First-principles data

Task: estimate the PBEsol result for a single Mo atom adsorbed at an A-type, square-microfaceted step of Cu(111) (remark: the same calculation in r2SCAN+rVV10 missed its lab check on barriers; the adatom is metastable, as it's lower once it enters or rearranges the surface).
Answer: terrace hopping barrier, upper terrace 0.050 eV, activation energy for adatom hopping along the foot of the step 0.328 eV, E_hop for descent over the step (from the upper edge) 0.765 eV, Ehrlich–Schwoebel barrier for hopping (step-descent saddle energy minus terrace saddle energy) 0.743 eV, energy barrier for an adatom at the upper step edge to descend by exchange with a step-edge atom 0.179 eV and saddle-point energy for step descent by exchange relative to the terrace-diffusion saddle point 0.157 eV

Q: What does RPBE give for an isolated Rh adatom at an Ru-alloyed B-type step edge on Rh(111) (Ru in alternate edge sites) (remark: the same calculation in r2SCAN+rVV10 missed its lab check on barriers; the added element's arrangement is assumed)?
A: The terrace hopping barrier, upper terrace is 0.229 eV, the activation energy for adatom hopping along the foot of the step is 0.706 eV, the E_hop for descent over the step (from the upper edge) is 0.222 eV, the Ehrlich–Schwoebel barrier for hopping (step-descent saddle energy minus terrace saddle energy) is -0.175 eV, the energy barrier for an adatom at the upper step edge to descend by exchange with a step-edge atom is 0.406 eV and the saddle-point energy for step descent by exchange relative to the terrace-diffusion saddle point is 0.009 eV.

Q: What does PBEsol give for a single Ru atom adsorbed at an A-type, square-microfaceted step of Ir(111) (remark: the same calculation in r2SCAN+rVV10 missed its lab check on barriers; functionals disagree on its spin)?
A: The terrace hopping barrier, upper terrace is 0.392 eV, the activation energy for adatom hopping along the foot of the step is 1.216 eV, the E_hop for descent over the step (from the upper edge) is 0.730 eV, the Ehrlich–Schwoebel barrier for hopping (step-descent saddle energy minus terrace saddle energy) is 0.079 eV, the energy barrier for an adatom at the upper step edge to descend by exchange with a step-edge atom is 0.614 eV and the saddle-point energy for step descent by exchange relative to the terrace-diffusion saddle point is -0.037 eV.

Task: estimate the PBEsol result for a single Ru adatom at a square-microfaceted A step of Ru(0001) whose edge has Cu in every third site (remark: the same calculation in r2SCAN+rVV10 missed its lab check on barriers; the added element's arrangement is assumed).
Answer: terrace hopping barrier, upper terrace 0.867 eV, activation energy for adatom hopping along the foot of the step 1.701 eV, E_hop for descent over the step (from the upper edge) 1.013 eV, Ehrlich–Schwoebel barrier for hopping (step-descent saddle energy minus terrace saddle energy) 0.520 eV, energy barrier for an adatom at the upper step edge to descend by exchange with a step-edge atom 0.513 eV and saddle-point energy for step descent by exchange relative to the terrace-diffusion saddle point 0.021 eV